First-principles data

* MnCo5Al6 [Cmmm]: PET-OMat-S (machine-learned potential) G_VRH 96.90 GPa, modulus of elasticity (Hill average) 244.0 GPa, VRH Poisson's ratio 0.259, polycrystalline longitudinal elastic wave velocity v_l 7.032 km/s, aggregate shear-wave velocity V_S 4.010 km/s, Debye temperature from elastic constants 583.7 K
* Cu3Se2 [R32]: AM05 computed band gap E_g 0.00 eV